Computed values

We ran PBEsol on HSE06 geometries on a defect pair of C incorporated on the O sublattice and Sc incorporated on the Zr sublattice in monoclinic O$_2$Zr [P2$_1$/c] (charge +1, spin 1, on the O site with 3 Zr at a mean 2.09 Å, about C1 symmetry, nucleus: Sc with 6 O at 2.03 to 2.22 Å and 1 C at 2.37 Å, part of the defect, 2.37 Å from the atom with the most spin) (remark: transition-metal guests' couplings missed their lab check) and found that its isotropic ⁴⁵Sc hyperfine coupling constant A$_{iso}$ is -7.22 MHz and its ⁴⁵Sc dipolar hyperfine coupling constant T (A$_∥$ = a$_{iso}$ + 2T) is 5.84 MHz.